Simulation summary

[r2SCAN ΔSCF on r2SCAN+rVV10 geometries] bare Ir(111), surface Ir atom (bonded to 9 Ir, and to 2 C of the adsorbate; 0.2 Å above the adsorbate-free surface's top heavy atom) beside intact adsorbed hexafluoroacetylacetone (enol), coverage 0.98 per nm² (remark: its lab check passed, but had no case like this): BE(Ir 4f7/2) relative to the Fermi edge with single-line experimental calibration = 60.74 eV, Ir 4f7/2 chemical shift referenced to the substrate's own Ir 4f7/2 line = -0.07 eV, initial-state component of the Ir 4f7/2 binding energy shift with respect to the substrate line = -0.31 eV, Ir 4f7/2 final-state shift vs. the substrate line = 0.24 eV